Computed values

[rev-vdW-DF2] α-cristobalite SiO₂(101) slab bearing 4.9 single silanols (≡Si-OH) per square nanometer of surface, band of the torsion of OH bonded to Si (mixed with the bend of OH bonded to Ta; the higher in wavenumber of 2 such; one mode per cell) at the reacting site before the step Ta-O-H* + HfCl4 → Ta-O-HfCl3* + HCl (earlier: TaCl5 binds at O-H and loses Cl as HCl, then H2O replaces the grafted group's Cl with OH, releasing HCl (four times)), 1.6 nm² per periodic cell (remark: such values missed their lab check in r2SCAN+rVV10): ω_harm = 957 cm-1